Simulation summary

Task: estimate the optB88-vdW result for MoNbS4 in P-6m2, no. 187 ((0001) biaxial strain, ε∥ = +3%) (remark: doubtful).
Answer: density of electronic states g(E) within roughly 0.4 eV on either side of the Fermi level 0.389 states/eV per atom